Computed values

formula & system & method & remark & shortest bond from adsorbate O to surface Ti [Å] \\
\hline
benzaldehyde adsorbed on TiN(111), with a full layer of O in the places of the next N, and H on one O in three & coverage 1.08 per nm², intact & vdW-DF2 & an idealized termination; a bond of the surface opens & 1.90 \\
COS adsorbed on bare C54-TiSi2(001) & coverage 0.64 per nm², intact & rev-vdW-DF2 & partly dissociated, with a bond stretched by over 18%; the thin slab distorts; the surface is metastable, as it has a lower form & 2.00 \\